Calculated properties

| Formula | Symmetry | Method | Result |
|---|---|---|---|
| Ba2Ca2Sb2F | I4/mmm | r2SCAN+rVV10 | magnetization M 0.14 μB/atom |
| Co(H₂PO₄)₂·2H₂O | No. 14 | r2SCAN+U+rVV10 | C46 -0.6 GPa |
| Ta₅NbIr₂ | No. 115 | r2SCAN | unscreened Drude plasma frequency ħω_p 3.86 eV; lowest plasmon energy ħω_pl 23.15 eV; solar-weighted absorptance of an optically thick sample 36 %; VLT (10 nm film) 11 %; width of the hyperbolic frequency range 0.00 eV; ⟨ε2^inter⟩ (800–2500 nm) 55 |
| V₂Mo | No. 139 | r2SCAN | V/N 13.9 Å³ per atom |
| TiZnSn | No. 65 | r2SCAN | Ti 3d contribution to N(EF) in states per eV per Ti atom 1.18; Zn 3d contribution to N(EF) in states per eV per Zn atom 0.010; Sn 5s contribution to N(EF) in states per eV per Sn atom 0.028; Sn 5p contribution to N(EF) in states per eV per Sn atom 0.092 |
| YOBr | No. 129 | r2SCAN+rVV10 | V/N 20.1 Å³ per atom |
| IrTa(PO4)3 | P1 | HSE06 | theoretical smallest direct band-gap energy Eg,dir 1.69 eV |
| Y₃RhAu₂Zn₃ | No. 189 | r2SCAN | Y 4d contribution to N(EF) in states per eV per Y atom 1.20; Rh 4d contribution to N(EF) in states per eV per Rh atom 0.53; Au 5d contribution to N(EF) in states per eV per Au atom 0.069; Zn 3d contribution to N(EF) in states per eV per Zn atom 0.010 |
| Cu₆AuZn | No. 187 | r2SCAN | ΔHf -0.04 eV atom⁻¹ |
| RbIrF₅ | No. 15 | HSE06 | theoretical smallest direct band-gap energy Eg,dir 2.49 eV |
| PaMnFeP₂ | No. 119 | r2SCAN | ε′(633 nm) 11; imaginary part of the dielectric function at 633 nm 26 |
| C28H32MnN10O8 | P-1 | HSE06 | theoretical E_gap 3.69 eV |